Computed values

a-InGaZnO (In:Ga:Zn = 2:1:1), Ga atom (bonded to 5 O at 1.84 to 2.21 Å), pristine, quenched model 3 by LAK on r²SCAN geometries (remark: such values missed their lab check; a learned potential made the glass) => quadrupole interaction constant C_Q of the ⁷¹Ga nucleus -18.9 MHz
wurtzite Al0.67Sc0.33N with hafnium substituted on 12.5% of cation sites and a compensating cation-vacancy concentration of 4.17% of cation sites, zero stress, one Al24Sc16Hf6N48 special quasirandom structure (SQS), single-domain by HSE06 (remark: not checked against measurements) => e31 -0.72 C/m2, e15 -0.10 C/m2, e31,f -3.47 C/m2